Calculated properties

Q: What does GGA-PBE give for Sc3InAlN5 (R3m) (-1% uniaxial strain along [1-100])?
A: The lattice constant a is 3.157 Å, the lattice constant c is 38.57 Å, the density is 5.153 g/cm³, the mean distance to the nearest neighbour is 2.200 Å, the shortest distance from Sc to its first shell of neighbours is 2.217 Å and the longest distance from Sc to its first shell of neighbours is 2.259 Å.

Q: What does LDA give for InTi (#221) (remark: doubtful: it includes the strain energy of another functional's geometry)?
A: The energy relative to the CuPt type structure is -28.06 meV/atom.

Q: What does MACE-MPA-0 (machine-learned potential) give for MnPtNi6 (Pmm2)?
A: The bulk modulus is 189 GPa.

Task: estimate the GGA-PBE result for ZrSi₅N₈ (#82) (uniaxial [100] strain of -0.8%).
Answer: energy relative to the unstrained cell -0.227 meV/atom and uniaxial stress, positive in tension 0.652 GPa

Task: estimate the GGA-PBE result for TiZrHf₂O₈ (#25).
Answer: lattice constant a 3.554 Å, lattice constant b 3.557 Å, lattice constant c 10.48 Å, density 7.818 g/cm³, mean distance to the nearest neighbour 2.028 Å and shortest distance from Ti to its first shell of neighbours 1.988 Å

Q: What does MACE-MPA-0 (machine-learned potential) give for VTaN₂ (#25)?
A: The volume is 9.9 Å³/atom.

In experiments on CdTe (F-43m), the shear modulus is 14.2 GPa. In experiments on CdTe (zincblende, F-43m), the Young's modulus is 37 GPa.
Task: estimate the Stillinger-Weber (force field) result for wurtzite cadmium telluride.
Answer: shear modulus (Hill average) 19.95 GPa, Young's modulus (Hill average) 51.78 GPa, elastic constant C11 70.62 GPa, elastic constant C12 30.38 GPa, elastic constant C13 26.97 GPa and elastic constant C33 74.13 GPa

Q: What does PBE+U give for CoFe₂Rb₃F₉ (#123)?
A: The largest spin moment on one atom is 3.790 μB.